Computed values

According to r²SCAN+rVV10, trigonal Sb<sub>3</sub>AlN<sub>3</sub>P (space group P3m1) (using the In<sub>3</sub>AlN<sub>3</sub>P cell parameters) has a density of states within about 0.2 eV of the Fermi level of 0.315 states/eV per atom.
According to PBEsol, cubic intermetallic Nb<sub>3</sub>Sn (space group Pm-3n) (using the Mo<sub>3</sub>Sn cell parameters) has a density of states within about 0.2 eV of the Fermi level of 1.294 states/eV per atom.
At the TM level, hexagonal TaInS<sub>2</sub> (tantalum indium sulfide) (space group P-6m2) shows a density of states within about 0.2 eV of the Fermi level of 0.326 states/eV per atom and a mean Fermi velocity of 4.993 10⁵ m/s.
According to r2SCAN, Ag2Si (space group R-3m) has a density of states within about 0.2 eV of the Fermi level of 0.227 states/eV per atom, a Drude plasma energy (mean over directions) of 5.565 eV, a Drude plasma energy (in the basal plane) of 6.060 eV, a Drude plasma energy (along c) of 4.412 eV, a resistivity times mean free path, ρλ (mean over directions) of 15.43 10⁻¹⁶ Ω m² and a resistivity times mean free path, ρλ (in the basal plane) of 13.01 10⁻¹⁶ Ω m².
According to optB88-vdW, rhombohedral In<sub>4</sub>AlNSb<sub>4</sub> (space group R3m) has a density of states within about 0.2 eV of the Fermi level of 0.171 states/eV per atom.
According to PBEsol+SOC, 1T-VS<sub>2</sub> (space group P-3m1) (shear strain of +2.25% between the [11-20] and [0001] directions) has a density of states within about 0.2 eV of the Fermi level of 0.620 states/eV per atom, a largest spin moment on one atom of 0.539 μB and a largest orbital moment on one atom, in size of 0.006 μB.
According to vdW-DF-C09, orthorhombic intermetallic MgTaIr<sub>2</sub> (space group Pmmm) has a density of states within about 0.2 eV of the Fermi level of 0.446 states/eV per atom and a mean Fermi velocity of 5.600 10⁵ m/s.
At the HSE06 level, Mo2RhC (space group P63/mmc) shows a density of states within about 0.2 eV of the Fermi level of 0.569 states/eV per atom.
According to PBEsol, cubic Au (space group Fm-3m) (uniaxially strained by +3% along [001]) has a density of states within about 0.2 eV of the Fermi level of 0.285 states/eV per atom, a mean Fermi velocity of 13.37 10⁵ m/s, a Drude plasma energy (mean over directions) of 8.912 eV, a Drude plasma energy (in the basal plane) of 8.910 eV, a Drude plasma energy (along c) of 8.915 eV and a resistivity times mean free path, ρλ (mean over directions) of 8.389 10⁻¹⁶ Ω m². As measured, unstrained Au (Fm-3m) has a plasma energy of 8.6 eV (Drude fit to optical data), a plasma energy of 9 eV (Drude, interband term separate) and a plasma energy of 9.1 eV (Drude plasma energy).
At the PBEsol level, rhombohedral intermetallic LiCaRuGa<sub>3</sub> (space group R3m) ((0001) in-plane biaxial strain of +0.75%) shows a density of states within about 0.2 eV of the Fermi level of 0.626 states/eV per atom, an energy relative to the unstrained cell of 0.889 meV/atom and a mean in-plane stress, positive in tension of 1.061 GPa.
At the r2SCAN level, orthorhombic InGa<sub>2</sub>N<sub>2</sub>As (space group Imm2) ((001) in-plane biaxial strain of +1.5%) shows a density of states within about 0.2 eV of the Fermi level of 0.092 states/eV per atom, an energy relative to the unstrained cell of 3.166 meV/atom and a mean in-plane stress, positive in tension of 2.068 GPa.
According to HSEsol, PdNi2Ga (space group P4/mmm) has a density of states within about 0.2 eV of the Fermi level of 0.237 states/eV per atom, a spin polarisation near the Fermi level of -3.30 % and a largest spin moment on one atom of 0.740 μB.
At the rVV10 level, monoclinic Sn<sub>2</sub>TiTe<sub>6</sub> (tin titanium telluride) (space group C2/m) shows a density of states within about 0.2 eV of the Fermi level of 0.688 states/eV per atom, a shear modulus (Hill average) of 8.94 GPa, a Young's modulus (Hill average) of 24.71 GPa and a Poisson's ratio (Hill average) of 0.383.
According to SOGGA, tetragonal intermetallic SrRuIrGa<sub>2</sub> (space group I-4m2) has a density of states within about 0.2 eV of the Fermi level of 0.638 states/eV per atom.
At the MS1 level, rhombohedral LiGaTe<sub>2</sub> (lithium gallium telluride) (space group R-3m) shows a density of states within about 0.2 eV of the Fermi level of 0.348 states/eV per atom and a mean Fermi velocity of 4.698 10⁵ m/s.
At the r2SCAN level, tetragonal Ti<sub>2</sub>Au<sub>4</sub>Ni<sub>2</sub>B (titanium gold nickel boride) (space group I4/mmm) shows a density of states within about 0.2 eV of the Fermi level of 0.890 states/eV per atom, a spin polarisation near the Fermi level of 14.42 % and a largest spin moment on one atom of 1.248 μB.
At the r²SCAN+D3(BJ) level, monoclinic TaPtSe<sub>3</sub>Te (space group Cm) ((100) in-plane biaxial strain of -2.4%) (remark: doubtful: the average over energy may be far from the value at the Fermi level itself, and can even change the other way) shows a density of states within about 0.2 eV of the Fermi level of 0.553 states/eV per atom.
According to r²SCAN+rVV10, hexagonal WTaTiC<sub>3</sub> (tungsten tantalum titanium carbide) (space group P-6) has a density of states within about 0.2 eV of the Fermi level of 0.903 states/eV per atom.
At the PBEsol+SOC level, NbNi8 (space group I4/mmm) shows a density of states within about 0.2 eV of the Fermi level of 1.306 states/eV per atom, a largest spin moment on one atom of 0.135 μB and a largest orbital moment on one atom, in size of 0.010 μB.
At the r²SCAN+rVV10 level, tetragonal Cu<sub>2</sub>VS<sub>4</sub> (copper vanadium sulfide) (space group P-42m) (+2.4% (001) biaxial strain, out-of-plane dimension fixed) shows a density of states within about 0.2 eV of the Fermi level of 0.788 states/eV per atom.
At the BEEF-vdW level, CaMgAu2Si (space group I-4m2) (on the lattice of CaMgAu2Al) shows a density of states within about 0.2 eV of the Fermi level of 0.545 states/eV per atom.
According to MS-B86bl, monoclinic Ba<sub>2</sub>YZrO<sub>6</sub> (barium yttrium zirconium oxide) (space group C2/m) has a density of states within about 0.2 eV of the Fermi level of 1.022 states/eV per atom.
At the LAK level, tetragonal YIrCoSi<sub>2</sub> (yttrium iridium cobalt silicide) (space group I-4m2) (using the CaIrCoSi<sub>2</sub> cell parameters) shows a density of states within about 0.2 eV of the Fermi level of 0.337 states/eV per atom.
According to MS-PBEl, Pt4Si3Ge (space group R3m) (remark: doubtful) has a density of states within about 0.2 eV of the Fermi level of 0.191 states/eV per atom.
At the SCAN level, trigonal Ta<sub>2</sub>Ti<sub>2</sub>CN<sub>3</sub> (space group P3m1) (using the Ta<sub>2</sub>W<sub>2</sub>CN<sub>3</sub> cell parameters) shows a density of states within about 0.2 eV of the Fermi level of 0.344 states/eV per atom, a spin polarisation near the Fermi level of 34.01 % and a largest spin moment on one atom of 0.697 μB.
According to r2SCAN, orthorhombic intermetallic VW (space group Cmme) (using the TaW cell parameters) has a density of states within about 0.2 eV of the Fermi level of 1.075 states/eV per atom and a mean Fermi velocity of 3.645 10⁵ m/s.
At the PBEsol level, β-Ti<sub>3</sub>Au shows a density of states within about 0.2 eV of the Fermi level of 0.941 states/eV per atom, a shear modulus (Hill average) of 80.05 GPa, a Young's modulus (Hill average) of 204.5 GPa, an elastic constant C11 of 281.6 GPa, an elastic constant C12 of 88.66 GPa and an elastic constant C44 of 70.65 GPa.
At the HSE12 level, monoclinic intermetallic TaNbWRu<sub>3</sub> (space group Pm) shows a density of states within about 0.2 eV of the Fermi level of 0.174 states/eV per atom.
At the r2SCAN level, orthorhombic intermetallic Ni<sub>2</sub>TaAl<sub>3</sub> (space group Cmmm) shows a density of states within about 0.2 eV of the Fermi level of 0.503 states/eV per atom.
At the optB86b-vdW level, monoclinic intermetallic TaW<sub>2</sub>Nb (space group Pm) shows a density of states within about 0.2 eV of the Fermi level of 0.706 states/eV per atom and a mean Fermi velocity of 5.842 10⁵ m/s.
At the r2SCAN level, tetragonal intermetallic Ir<sub>2</sub>PdGa<sub>3</sub> (space group P4/mmm) shows a density of states within about 0.2 eV of the Fermi level of 0.229 states/eV per atom, a Drude plasma energy (mean over directions) of 5.894 eV, a Drude plasma energy (in the basal plane) of 5.523 eV, a Drude plasma energy (along c) of 6.575 eV, a resistivity times mean free path, ρλ (mean over directions) of 13.76 10⁻¹⁶ Ω m² and a resistivity times mean free path, ρλ (in the basal plane) of 15.25 10⁻¹⁶ Ω m².
According to HISS, cubic intermetallic TiNb<sub>2</sub> (space group Fd-3m) (using the TiW<sub>2</sub> cell parameters) has a density of states within about 0.2 eV of the Fermi level of 1.398 states/eV per atom.